DFT results

formula & space group & theory & result \\
\hline
CaAl4 & I4/mmm & r2SCAN & mean Bader charge (Ca) 1.38 e \\
Zr$_{4}$AlSi & I422, tetragonal & r2SCAN & volume 20.2 Å³ per atom \\